Calculated properties

crystal; symmetry; method; result
MnFe2Co8Ni; Cmm2; MACE-MPA-0 (machine-learned potential); "isotropic shear modulus μ (Hill approximation) 79.95 GPa; Young's modulus E in the Hill approximation 204.1 GPa; polycrystalline Poisson's ratio ν (Hill average) 0.276; vL (polycrystal) 5.503 km/s; transverse sound velocity vt of the polycrystalline aggregate 3.059 km/s; Debye temperature from elastic constants 452.2 K"
PdPtNi3; Pm; MACE-MPA-0 (machine-learned potential); "isotropic shear modulus μ (Hill approximation) 68.47 GPa; Young's modulus E in the Hill approximation 184.1 GPa; highest phonon frequency at q = 0 for the cell used in the calculation 240.3 cm-1; alloy formation enthalpy from the Pm parent compounds Pt2Ni3 and Pd2Ni3 5.538 meV per atom; polycrystalline Poisson's ratio ν (Hill average) 0.344; vL (polycrystal) 4.848 km/s"